Calculations on aqueous Si-Ge scission with OH⁻ as the etching species (SiH2F-GeH3 cluster for SiGe) (3 additional explicit H₂O, etchant at 1 mol L⁻¹, associative reaction path) with ωB97M-V/SMD//B3LYP-D4 (remark: this method missed its lab check; rough, as its top isn't a saddle; ωB97M-V's barriers for Ge and SiGe are far above those from measured etch rates) yield a gas-phase electronic part of the Gibbs energy barrier at 25 °C of -38.5 kJ/mol, a continuum solvation part of the Gibbs energy barrier at 25 °C of 14.8 kJ/mol, a zero-point part of the Gibbs energy barrier at 25 °C of 5.3 kJ/mol and a thermal enthalpy part of the Gibbs energy barrier at 25 °C of 1.2 kJ/mol.
Calculations on the aqueous Si-O bond scission in Si(NH2)2(OH)-OSiH3, a silicon oxynitride cluster, by HF in the presence of H3PO4 (3 additional explicit water molecules, 1 M preassociated etchant, associative pathway) with ωB97M-V/SMD//B3LYP-D4 (remark: this method missed its lab check; probably overstates the barrier, as another protonated group would leave first) yield a gas-phase electronic part of the Gibbs energy barrier at 25 °C of 162.5 kJ/mol, a continuum solvation part of the Gibbs energy barrier at 25 °C of -105.4 kJ/mol, a zero-point part of the Gibbs energy barrier at 25 °C of 2.7 kJ/mol, a thermal enthalpy part of the Gibbs energy barrier at 25 °C of -3.1 kJ/mol and an entropic (-TΔS) part of the Gibbs energy barrier at 25 °C of 5.4 kJ/mol.
Calculations on the scission of the germanium–oxygen bond in Ge(OH)3-OSiH3 (a molecular model for the oxide of SiGe) by H3PO4 in water (6 additional explicit H₂O, etchant at 1 mol L⁻¹, associative reaction path) with ωB97M-V/SMD//B3LYP-D4 (remark: this method missed its lab check) yield a gas-phase electronic part of the Gibbs energy barrier at 25 °C of -28.7 kJ/mol, a continuum solvation part of the Gibbs energy barrier at 25 °C of -2.6 kJ/mol, a zero-point part of the Gibbs energy barrier at 25 °C of 15.7 kJ/mol, a thermal enthalpy part of the Gibbs energy barrier at 25 °C of -5.4 kJ/mol and an entropic (-TΔS) part of the Gibbs energy barrier at 25 °C of 72.1 kJ/mol.
Calculations on the aqueous oxidation of the Si-Si bond of SiF3-SiH2PH2 (a cluster model of phosphorus-doped silicon) by H2O2 (stepwise oxidative pathway, 1 M etchant, 3 added explicit waters) with ωB97M-V/SMD//B3LYP-D4 (remark: this method missed its lab check) yield a gas-phase electronic part of the Gibbs energy barrier at 25 °C of -15.3 kJ/mol, a continuum solvation part of the Gibbs energy barrier at 25 °C of 20.4 kJ/mol, a zero-point part of the Gibbs energy barrier at 25 °C of 0.2 kJ/mol, a thermal enthalpy part of the Gibbs energy barrier at 25 °C of -1.9 kJ/mol and an entropic (-TΔS) part of the Gibbs energy barrier at 25 °C of 57.0 kJ/mol.
Calculations on aqueous Ge-Si scission with NH2O⁻ as the etching species (Ge(OH)3-SiH3 cluster for SiGe) (3 additional explicit H₂O, etchant at 1 mol L⁻¹, associative reaction path) with ωB97M-V/SMD//B3LYP-D4 (remark: this method missed its lab check; B3LYP-D4 and ωB97M-V disagree, so the saddle may be misplaced; ωB97M-V's barriers for Ge and SiGe are far above those from measured etch rates) yield a gas-phase electronic part of the Gibbs energy barrier at 25 °C of 69.4 kJ/mol, a continuum solvation part of the Gibbs energy barrier at 25 °C of 23.7 kJ/mol, a zero-point part of the Gibbs energy barrier at 25 °C of -1.2 kJ/mol, a thermal enthalpy part of the Gibbs energy barrier at 25 °C of -2.9 kJ/mol and an entropic (-TΔS) part of the Gibbs energy barrier at 25 °C of 10.5 kJ/mol.
With ωB97M-V/SMD//B3LYP-D4, we obtain for the water-phase oxidation of Ge-H in the germanium model cluster GeH2(GeH3)-H by H2O2 with NH3 (one-step oxidation mechanism, with 3 additional explicit waters, etchant as a preformed complex at 1 M) (remark: this method missed its lab check; B3LYP-D4 and ωB97M-V disagree, so the saddle may be misplaced; probably too high, as this functional overestimates saddles with a long O-O bond; ωB97M-V's barriers for Ge and SiGe are far above those from measured etch rates) a gas-phase electronic part of the Gibbs energy barrier at 25 °C of 155.1 kJ/mol, a continuum solvation part of the Gibbs energy barrier at 25 °C of -42.8 kJ/mol, a zero-point part of the Gibbs energy barrier at 25 °C of -3.7 kJ/mol, a thermal enthalpy part of the Gibbs energy barrier at 25 °C of 0.7 kJ/mol and an entropic (-TΔS) part of the Gibbs energy barrier at 25 °C of 50.8 kJ/mol.
Calculations on the aqueous cleavage of the Si-Sb bond of SiH2(OH)-SbH2 (a cluster model of antimony-doped silicon) by water (helped by NH3) (3 further explicit waters, etchant at 1 mol/L, associative path) with ωB97M-V/SMD//B3LYP-D4 (remark: this method missed its lab check) yield a gas-phase electronic part of the Gibbs energy barrier at 25 °C of 18.1 kJ/mol, a continuum solvation part of the Gibbs energy barrier at 25 °C of -34.4 kJ/mol, a zero-point part of the Gibbs energy barrier at 25 °C of 15.9 kJ/mol, a thermal enthalpy part of the Gibbs energy barrier at 25 °C of -3.6 kJ/mol and an entropic (-TΔS) part of the Gibbs energy barrier at 25 °C of 58.7 kJ/mol.
Calculations on the aqueous cleavage of the Al-N bond of Al(OH)2(H2O)-NHAl(OH)2(H2O) (a cluster model of AlN) by H3PO4 (3 further explicit waters, etchant at 1 mol/L, a path on which the metal first binds the new group) with ωB97M-V/SMD//B3LYP-D4 (remark: this method missed its lab check; the metal has fewer neighbors than in many solids, so may react far more easily than its film; the metal may hold too few waters; ωB97M-V's barriers on metals are below measured ones; forms with a further bridge, which can be much lower, were left out) yield a gas-phase electronic part of the Gibbs energy barrier at 25 °C of -36.4 kJ/mol, a continuum solvation part of the Gibbs energy barrier at 25 °C of 109.3 kJ/mol, a zero-point part of the Gibbs energy barrier at 25 °C of -11.7 kJ/mol, a thermal enthalpy part of the Gibbs energy barrier at 25 °C of 1.3 kJ/mol and an entropic (-TΔS) part of the Gibbs energy barrier at 25 °C of -4.1 kJ/mol.